First-principles data

## trigonal CrVP in P3̄1m
r²SCAN+rVV10 results
density of electronic states g(E) within roughly 0.4 eV on either side of the Fermi level: 0.540 states/eV per atom